Calculated properties

r2SCAN+rVV10 predicts that the orthorhombic GeSe(100)/orthorhombic BaCu4S3(011) interface has a work of separation of 0.50 J m⁻², a shortest interatomic distance across the interface of 2.38 angstrom and an interfacial dipole shift of -0.10 eV.

r2SCAN with HSE06 band edges predicts that MoSi2 on Si(110), with segregated In (remark: this method failed its lab check) has an electron Schottky barrier of 0.51 eV and a hole Schottky barrier of 0.60 eV.

r2SCAN+rVV10 gives P4/mmm MnGa(001) on Cmcm SnSe(010) (remark: this method failed a lab check: work of separation) a work of separation of 1.76 J m⁻².

HSE06 + SOC predicts that GaSb/AlAs0.375Sb0.625 on InAs(001) has an Ec(AlAs0.375Sb0.625) - Ec(GaSb) of 0.156 eV, an Ev(GaSb) - Ev(AlAs0.375Sb0.625) of 0.591 eV, a calculated bandgap of GaSb of 0.610 eV and a calculated bandgap of AlAs0.375Sb0.625 of 1.357 eV.

r2SCAN+rVV10 predicts that the hexagonal TaSi2(10-10)/cubic InSb(110) interface (remark: this method failed a lab check: work of separation) has a work of separation of 1.70 J m⁻².

r2SCAN+rVV10 with HSE06 band edges predicts that cubic LaBi(100) on tetragonal Ga2AsP(100) [zincblende (110)] (remark: this method failed a lab check: a barrier's change between two metals on one substrate) has an electron Schottky barrier of 0.94 eV and a hole Schottky barrier of 0.82 eV.

dielectric-dependent PBE0 predicts that a film of a-Ca0.8B0.2O1.1 on GaN (remark: a learned potential made the glass) has a calculated insulator band gap of 5.469 eV.

r²SCAN gives Ta3Ir on amorphous HfO2 (remark: a learned potential made the glass) a vacuum work function of the electrode cleaved from the insulator of 3.969 eV and a rigid work of separation of 3.408 J m⁻².

a dielectric-dependent hybrid + SOC gives the β-AlGa0.75In0.25O3/β-Ga1.75Al0.25O3 heterojunction grown on β-Al1.25Ga0.75O3(−201) an Ec(β-Ga1.75Al0.25O3) - Ec(β-AlGa0.75In0.25O3) of -0.374 eV, a calculated bandgap of β-AlGa0.75In0.25O3 of 5.856 eV and a calculated bandgap of β-Ga1.75Al0.25O3 of 5.501 eV.

r2SCAN+rVV10 predicts that the cubic CuBr(110)/cubic BeTe(110) interface has a work of separation of 0.79 J m⁻², a shortest interatomic distance across the interface of 2.31 angstrom and a potential step due to the interface dipole of -0.17 eV.

r²SCAN predicts that a film of a-Ta0.8Ti0.2O2.4 on GaN (remark: a learned potential made the glass) has a dielectric layer mass density of 6.134 g/cm^3 and an insulator ε∞ of 3.994.

r2SCAN+rVV10 gives the cubic YMg(110)/monoclinic Cu2GeSe3(010) interface a shortest interatomic distance across the interface of 2.70 angstrom and an interfacial dipole shift of -1.17 eV.

r²SCAN gives TiN(001)/Si(001) interface with B substituted for Si (1.35×10¹⁴ per cm²) (remark: an idealized interface; this method failed its lab check) an E_seg (from bulk Si) of -0.58 eV and an n-SBH shift relative to the undoped interface of 0.18 eV.

r2SCAN+rVV10 predicts that the tetragonal NbPd3(001)/cubic CdSe(100) interface has a shortest interatomic distance across the interface of 2.57 angstrom and an interfacial dipole shift of -0.73 eV.

r2SCAN+rVV10 predicts that Pb(111) on BaO-terminated BaTiO3(001) (remark: this method failed a lab check: a work of adhesion's change between two substrates) has a work of separation of 0.41 J m⁻², an adhesion work (no more than twice the surface energy of the metal) of 0.41 J m⁻² and a contact angle (CA) of 97 deg.

r²SCAN predicts that Sr5Si3/Si(001), with B segregated at the interface has a γ_int of 0.26 J m⁻².

a dielectric-dependent hybrid + SOC predicts that K0.5Ag0.5SbO3/NaTaO3 on SrTiO3(001) (remark: this method failed a lab check: barrier for electrons) has an Ec(NaTaO3) - Ec(K0.5Ag0.5SbO3) of 2.440 eV.

r²SCAN gives crystalline Zr3AlN4 on amorphous ZrO2 (remark: a learned potential made the glass) a vacuum work function of the electrode cleaved from the insulator of 4.223 eV and a rigid work of separation of 2.825 J m⁻².

r2SCAN+rVV10 gives the monoclinic TaTe2(20-1)/InSe(0001) [P-6m2] interface (remark: this method failed a lab check: work of separation) a work of separation of 0.26 J m⁻².

r²SCAN gives the a-HfO2/Zr3Ca interface (remark: a learned potential made the glass) a vacuum work function of the electrode cleaved from the insulator of 2.890 eV and a rigid work of separation of 3.345 J m⁻².

r2SCAN+rVV10 with HSE06 band edges predicts that a film of hexagonal MoTe2(0001) on tetragonal HgCdTe2(112) [zincblende (110)] has an Ev(MoTe2) - Ev(HgCdTe2) of 0.02 eV and an Ec(MoTe2) - Ec(HgCdTe2) of 0.79 eV.

r²SCAN predicts that TiP on Si(111) has a γ_int of 1.47 J m⁻².

r²SCAN gives a film of a-GeO2 on monolayer MoSe2 (remark: a learned potential made the glass; this method failed its lab check) a dielectric layer mass density of 3.559 g/cm^3 and an insulator ε∞ of 2.553.

r2SCAN with HSE06 band edges gives YIn3/Ge(001) (remark: this method failed its lab check) an electron Schottky barrier of 0.24 eV and a hole Schottky barrier of 0.41 eV.

r2SCAN with HSE06 band edges gives Ca5Ag3/O-terminated diamond(001) (remark: this method failed its lab check) an electron Schottky barrier of 3.74 eV and a hole Schottky barrier of 1.56 eV.

r2SCAN+rVV10 with HSE06 band edges predicts that the CoSi2(111)–monolayer GaSe interface (remark: this method failed a lab check: a barrier's change between two contacts, against spectra) has an electron Schottky barrier of 1.752 eV and a hole Schottky barrier of 1.236 eV.

r2SCAN+rVV10 with HSE06 band edges gives a film of hexagonal CdSe(11-20) on tetragonal AgTcO4(112) an Ev(CdSe) - Ev(AgTcO4) of 1.46 eV and an Ec(CdSe) - Ec(AgTcO4) of 0.40 eV.

r2SCAN+rVV10 with HSE06 band edges gives Cmcm InPO4(011) on R-3c Ga2O3(01-12) an Ev(InPO4) - Ev(Ga2O3) of 0.00 eV and an Ec(InPO4) - Ec(Ga2O3) of -0.11 eV.

r2SCAN+rVV10 predicts that the cubic VN(100)/monoclinic Nb2O5(100) interface has a shortest interatomic distance across the interface of 1.98 angstrom and an interfacial dipole shift of -1.19 eV.

r2SCAN+rVV10 predicts that the tetragonal LaCuOSe(101)/trigonal Pr2O2S(01-11) interface has a work of separation of 0.71 J m⁻², a shortest interatomic distance across the interface of 2.24 angstrom and an interfacial dipole shift of 0.46 eV.

r2SCAN with hybrid band edges predicts that a film of a-Hf0.6La0.4O1.31N0.33 on GaN (remark: a learned potential made the glass) has a ΔEv (barrier for holes) of -0.199 eV.

r2SCAN+rVV10 gives Mg(0001) on MgB2(10−11) a work of separation of 1.84 J m⁻², an adhesion work (no more than twice the surface energy of the metal) of 1.33 J m⁻², a contact angle (CA) of 0 deg and an interface spacing of 1.93 angstrom.